First-principles data

HISS gives O_i in amorphous InGaZnO4 with a low mass density of 5.24 g/cm³ (at a site where it rests at charge 0 as a peroxide ion, with O bonded to Zn at 1.96 Å, Zn at 2.10 Å, In at 2.23 Å, and O bonded to Zn at 2.01 Å, In at 2.32 Å, Fermi level at the conduction band minimum, against ½O2) (remark: a learned potential made the glass; not checked against measurements, and a related check on crystals missed; one site in one model; a lower form exists) a formation energy of the defect in the -2 charge state of -1.92 eV.
HSE gives an aluminum–lanthanum defect pair (Al_Zr–La_Hf) in Hf1 O4 Zr1 (space group #7) (polar orthorhombic phase, Hf and Zr in alternate (001) planes, charge -1, spin 1/2, about C1 symmetry, nucleus: Al with 5 O at 1.84 to 1.99 Å, part of the defect, 1.88 Å from the atom with the most spin) (remark: this charge is never the stable one; the isotropic part lacks core polarization) a ²⁷Al Fermi contact coupling A_iso of -10.3 MHz and a ²⁷Al anisotropic hyperfine constant b (A∥ = a + 2b) of 0.98 MHz.
CCSD(T)//ωB97X-D3(BJ) predicts that the protolytic elimination of HCl from TiCl4 + CH3CH2OH to form Ti(CH3CH2O)Cl3 in the gas phase (remark: the same calculation in ωB97M-V missed its lab check on transition metals' reaction enthalpies) has a reaction enthalpy ΔH_r (298 K) of -24.5 kJ mol⁻¹.
rev-vdW-DF2 predicts that SiH2Cl2 adsorbed on Ni-terminated δ-Ni2Si(100) (axes b < a < c) precovered with 13.4 Si per nm² (1.05 nm² cell) (remark: this method missed its lab check on clean surfaces; it may split as it lands; it binds differently on the clean surface) has a change in adsorption energy relative to the clean surface (positive = weaker binding) of 1.41 eV.
r2SCAN+rVV10//rev-vdW-DF2 predicts that SiH2Cl2 adsorbed on Ru/Si-terminated CsCl-type RuSi(110) precovered with 6.2 CO per nm² (slab area 0.97 × 10⁻¹⁴ cm² per cell) (remark: the same calculation in rev-vdW-DF2 missed its lab check on clean surfaces; an adsorbed state may be short-lived; it may split as it lands) has a change in adsorption energy relative to the clean surface (positive = weaker binding) of 0.60 eV.
r²SCAN predicts that H_i in a-In-W-O (In:W = 14:1) (charge +1, hydroxyl O bonded to In at 2.14, 2.27 and 2.31 Å, next O at 1.64 Å from H) (remark: a learned potential made the glass; this method's wavenumbers just missed their lab check) has a harmonic O-H stretching frequency of 3288 cm⁻¹, a d_O-H of 0.985 angstrom and a QTAIM charge of H of 0.63 e.
r²SCAN gives molybdenum-site copper (Cu_Mo) in Al1 Mo3 (space group #223) (remark: not checked against measurements) a solution energy of Cu relative to bulk Cu and bulk Mo of 1.81 eV.
rev-vdW-DF2//r2SCAN+rVV10 predicts that the reaction SiH2Cl* → SiH2* + Cl* (decomposition of an adsorbed fragment; the group's Cl moves to a surface Si atom that is three or more bonds from its site, and its Si atom bonds to a surface Si atom that is two bonds from its site) at the two atoms of one dimer (Si-SiH2Cl and Si-Cl) on otherwise clean Si(001)-2×1 with one P atom replacing the atom at the nearest equivalent top site not bonded to the site (slab model with a 2.36 nm² lateral cell) (remark: not checked against measurements; a state with two lone dangling bonds may have a lower, spin-polarized form; its electronic state is in doubt; the reference surface relaxed to a lower form) has a net energy change on reaction, ΔE of -0.29 eV.
transition-state theory with Eckart tunneling on r2SCAN-D4//ωB97X-D3(BJ) gives the gas-phase reaction of Al(CH3CH(CH3)O)(CH3)2 with PH3 to form Al(CH3CH(CH3)O)(CH3)(PH2) and CH4 (remark: the same calculation in ωB97M-V missed its lab check on rates) a log₁₀ of the second-order rate constant (cm³ molecule⁻¹ s⁻¹) in the infinite-pressure limit at 100 °C of -25.1, a log₁₀ of the second-order rate constant (cm³ molecule⁻¹ s⁻¹) in the infinite-pressure limit at 200 °C of -22.9, a log₁₀ of the second-order rate constant (cm³ molecule⁻¹ s⁻¹) in the infinite-pressure limit at 300 °C of -21.4 and a log₁₀ of the second-order rate constant (cm³ molecule⁻¹ s⁻¹) in the infinite-pressure limit at 400 °C of -20.3.
PBEsol on r2SCAN geometries predicts that the model's 50 O atoms bonded to three Zr in the amorphous ZrO2 in a stack of Pt(111)/a-ZrO2/Pt(111) (remark: atoms' shifts narrowly missed their lab check; one small model of the interface; the shift's zero is unsure by a few tenths of an eV) has an average initial-state O 1s core-level shift relative to the mean line in amorphous ZrO2 3 to 5.5 Å from the metal of -0.14 eV, a minimum initial-state O 1s core-level shift relative to the mean line in amorphous ZrO2 3 to 5.5 Å from the metal of -0.66 eV and a maximum O 1s initial-state CLS with respect to the average line position 3–5.5 Å from the metal in a-ZrO2 of 0.38 eV.
rev-vdW-DF2 gives Hacac adsorbed on Al/Cu-terminated θ-CuAl2(101) (Hacac: acetylacetone (enol)) (remark: this method missed its lab check on binding energies) a harmonic Gibbs free energy of adsorption at 10 Pa and 200 °C of 0.21 eV, a harmonic Gibbs free energy of adsorption at 10 Pa and 300 °C of 0.50 eV and a harmonic Gibbs free energy of adsorption at 10 Pa and 400 °C of 0.79 eV.
r²SCAN gives Hf0.5Zr0.5O2, polar orthorhombic Pca21 structure, O sublattice 3.12% vacant with no charge compensation ((111) film, 0% biaxial strain, Hf16Zr16O62 SQS cell, homogeneous polarization switching via Pbcm with O crossing the cation planes) (remark: the same calculation in r2SCAN+rVV10 missed its lab check; real films switch at far lower fields) an intrinsic E_c from the steepest slope of the path (forward) of 15.7 MV/cm and an intrinsic coercive field from the maximum slope of the switching path, backward of 15.7 MV/cm.
r²SCAN gives a two-Si-coordinated N dangling bond with extra F near the interface of Si3N4 and the polar faces of Al0.25Ga0.75N (Al0.25Ga0.75N(0001) metal face/a-Si3N4 interface 1, 3.3 Å into the Si3N4) (remark: one site in one model; the defect moves or rebonds away from this site; the site was built around H, so may be tight; a lower structure may be missing; the passivant doesn't stay bonded at the defect; not checked against measurements) a detachment energy of fluorine as a free atom, with the charge state staying at -1 of 2.30 eV, a F removal energy referenced to the free atom at E_F = (E_c + E_v)/2 of Al0.25Ga0.75N (positive if bound) of 2.30 eV and a F removal energy referenced to the free atom at E_F = E_v + E_g of Al0.25Ga0.75N (positive if bound) of 3.75 eV.
RPBE//rev-vdW-DF2 gives the dissociation of adsorbed H2O into adsorbed OH and H on O-precovered Rh(211) (7.5 O atoms per nm²) (slab area 1.07 × 10⁻¹⁴ cm² per cell) (remark: not checked against measurements) a ΔE_rxn (species adsorbed separately) of 0.31 eV.
RPBE//rev-vdW-DF2 predicts that the reaction SiH2Cl2* → SiH2Cl* + Cl* on Ni/Si-terminated NiSi(111) precovered with 1.3 iPr-amd per nm² (1.54 nm² cell, iPr-amd: N,N'-diisopropylacetamidinate) (remark: the reactant is unbound in this method, so this means little) has an E_TS − E_IS, with the adsorbed reactant as initial state of 0.92 eV.
r2SCAN-D4//ωB97X-D3(BJ) gives the entrance-channel complex of the gas-phase MoO2F2 + H2O2 → MoO2(OOH)F + HF protolysis (singlet state) (remark: not checked against measurements) an enthalpy at 298 K with respect to the infinitely separated reactants of -51.0 kJ mol⁻¹.
r2SCAN+rVV10 gives the reaction O-H* + O-B(OH)2* → (O)2B(OH)* + H2O (condensation; following O-H* + BCl3 → O-BCl2* + HCl and then O-BCl2* + H2O → O-BCl(OH)* + HCl and then O-BCl(OH)* + H2O → O-B(OH)2* + HCl; the grafted B is bonded to one O of the surface) on hydroxylated α-Al2O3(0001) (15.3 bridging OH nm⁻²) (simulation box cross-sectional area: 1.37 nm2) a length of the newly formed B–O bond in the product of 1.36 angstrom.
r2SCAN ΔSCF on HSE06 geometries predicts that a Ga atom (bonded to 4 N at 1.93 to 2.01 Å; 2.0 Å from the defect's centre; 1.5 Å into the GaN from the interface at the N face (000-1) of GaN) at an N dangling bond (backed by three Ga) (charge +1; 0.9 Å into the GaN from the interface at the N face (000-1) of GaN) in a stack of HfO2 on (0001) GaN (remark: atoms' shifts narrowly missed their lab check; one small model of the interface; the defect has rebonded away from its first site) has a Ga 2p core-level shift relative to the same atom in the defect-free structure of 0.18 eV.
RPBE//rev-vdW-DF2 gives the reaction AlH2Cl* → AlH2* + Cl* on Al/Ru-terminated RuAl(110) (remark: this method puts whole depositions too far uphill) a ΔE_rxn (species adsorbed separately) of 1.07 eV.
LAK on r2SCAN+rVV10 geometries gives P-doped 2H-MoTe2 (P63/mmc) with 1.56% of Te sites substituted (4.1×10²⁰ cm⁻³) (bulk layered structure, periodically repeated neutral impurities, r2SCAN+rVV10 lattice of the pure host, spin-orbit coupling not included) (remark: not checked against measurements) a total magnetization per dopant atom of 0.99 μ_B, an atom-resolved magnetic moment M(P) of 0.16 μ_B and a spin moment on the atoms adjacent to P of 0.25 μ_B.
HSE06 ΔSCF on r2SCAN+rVV10 geometries gives a Cl atom (in Cl2Ge; bonded to Ge; one of 2 alike) of the adsorbed product of the step O-H* + O-GeCl3* → (O)2GeCl2* + HCl (earlier: GeCl4 binds at O-H and loses Cl as HCl) on amorphous SiO2 with 4.1 OH per nm² (coverage 0.69 per nm²) (remark: not checked against measurements; one small patch, and a learned potential made the glass; the surface is metastable, as it has a lower form; the product may have lower forms) a Cl 2p3/2 binding energy minus that of Cl bonded to Ge in gaseous GeCl4 of -0.66 eV.
LAK on r2SCAN geometries gives a Zn atom (bonded to 5 O; to 6 O without the defect; 3.42 Å from the defect) at an O vacancy (charge 0; the missing O was bonded to 3 Ga; nearest metals Ga at 1.5 Å, Ga at 1.9 Å, Ga at 2.2 Å, Ga at 3.1 Å and Zn at 3.4 Å) in amorphous oxide of Ga and Zn in the atomic ratio 2:1 (remark: such values missed their lab check; a learned potential made the glass; includes a lasting rearrangement of the glass) a nuclear quadrupole coupling constant C_Q of ⁶⁷Zn of 17.8 MHz.
RPBE ΔSCF on r2SCAN+rVV10 geometries predicts that a surface W atom (bonded to H and 10 W, and to C of the adsorbate; level with the adsorbate-free surface's top heavy atom; one of 5 alike) beside the adsorbed product of the step AlMe* → Al* + Me* (earlier: AlMe3 monomer dissociates at its bond to Me, then the fragment gives Me to the face) on adsorbate-free W(110) (surface coverage 0.88 nm⁻²) (remark: its lab check passed, but had no case like this; the product may have lower forms) has a W 4f7/2 core-level binding energy (CLBE, Fermi-level reference, aligned to one measured peak) of 31.23 eV and a binding energy offset of the tungsten 4f7/2 photoemission peak from the substrate's own peak of -0.16 eV.
HSE predicts that lanthanum-site antimony (Sb_La) in hexagonal La2O3 (space group #164) (overall spin moment 0 μB when the defect charge is +2, 1 μB when it is +1, metastable arrangement when it is +1) (remark: one charge is never the lowest (negative U); one vibration describes it poorly; the host also self-traps holes; such values missed their lab check) has an emission FWHM at 0 K for hole capture in charge state +1 of 0.41 eV.
HSE gives gallium-site lithium (Li_Ga) in β-Ga2O3 (space group #12) (charge 0, spin 1, on the Ga site with 4 O at a mean 1.84 Å, about C1 symmetry, nucleus: Li with 4 O at 1.81 to 1.97 Å, part of the defect, 1.97 Å from the atom with the most spin) a contact hyperfine coupling to the lithium-7 nucleus of -2.95 MHz, a dipolar HFCC A_dip of ⁷Li (A∥ = A_iso + 2A_dip) of -1.53 MHz, a ⁷Li quadrupolar coupling constant C_Q of 0.19 MHz, a local spin population from Voronoi analysis of -0.005 electrons, a s contribution to the site's PAW-sphere spin magnetisation of -0.001 electrons and an integrated p spin density inside the atomic PAW sphere of -0.002 electrons.
ωB97M-V/SMD//B3LYP-D4 with no outer waters and a literature proton hydration energy gives the acid dissociation [Zr(H3SiO4)2(OH)2(H2O)3] ⇌ [Zr(H3SiO4)2(OH)3(H2O)]⁻ + H2O + H⁺ in aqueous solution (ligand, in any protonation state: silicate) (remark: this method missed its lab check; the method's mean absolute error on like measurements is 4.1 log units) a pKa value at 25 °C of 3.0 and a Δ_rG° at 25 °C of 16.9 kJ mol⁻¹.
RPBE on r2SCAN geometries predicts that interstitially incorporated Sb in amorphous Ni50Ta50 (relaxed from the largest voids, site-averaged) (remark: the same calculation in r2SCAN missed its lab check; a learned potential made the glass; other atoms move most in some hops; single hops understate the barrier to diffusion) has a migration barrier of the lowest-energy single hop, relative to its starting site of 1.75 eV.
DD-r2SCAN predicts that the oxygen–vacancy pair (O_C–V_C) in diamond (C) (N↑ − N↓ equivalent to 3 μB at q = -1 and 2 μB at q = -2) (remark: the spin is unsure) has a double acceptor level (-/2-) above E_v of 5.10 eV and a double acceptor level (-/2-) below E_c of 0.48 eV.
harmonic transition-state theory on rev-vdW-DF2 predicts that Ir(acac)3* → Ir(CH3C(O)CC(CH3)O)(acac)2* + H* on CH3-modified Ir(111) (CH3 coverage 3.7 nm⁻²) (1.61 nm² cell, acac: acetylacetonate) (remark: this method missed its lab check on clean surfaces' barriers; any barrier to entering the layer is left out; may be too fast, as any rise to the separated fragments isn't counted) has a log10 of the unblocked reaction probability per gas-surface encounter at 300 °C (no blocking by the layer) of -0.1.
HISS gives a Ga vacancy near the interface of Al2O3 on As-terminated In0.5Ga0.5As(001) (2.4 Å into the In0.5Ga0.5As from interface 1, the upper As-terminated (001) face of In0.5Ga0.5As against Al2O3, at a site bonded to 4 As) (remark: one site in one model; includes a wider rearrangement of the stack; the carrier is trapped on other atoms nearby; not converged with the cell's size; a lower state of another sort isn't counted; the same calculation in HSE06 missed its lab check) an effective Hubbard correlation energy U of the defect at charge -1 of 1.56 eV.
ωB97X-D3(BJ) gives the product-complex minimum on the gas-phase potential energy surface for the protolysis Pt(CH3O)2F4 + CH3OH → Pt(CH3O)3F3 + HF (on the triplet surface) a d(Pt–F) for the bond broken by the reaction of 3.54 angstrom, a Pt–F Mayer BO (bond cleaved in the reaction) of 0.04, a d(H–O) for the bond broken by the reaction of 2.75 angstrom, a H–O Mayer BO (bond cleaved in the reaction) of 0.00, a r(Pt–O) for the bond made in the reaction of 2.01 angstrom and a Mayer bond index of the Pt-O bond that the reaction creates of 0.59.
r²SCAN predicts that an O atom (bonded to 1 In and 2 Zn; 3.42 Å from the defect) at interstitial H (charge +1; as a hydroxyl; nearest metals In at 2.6 Å, In at 2.6 Å, In at 2.8 Å, Zn at 2.9 Å and Zn at 3.1 Å) in amorphous oxide of In and Zn in the atomic ratio 1:1 (remark: such values missed their lab check; a learned potential made the glass) has a C_Q(¹⁷O) of 4.90 MHz and a η_Q of 0.52.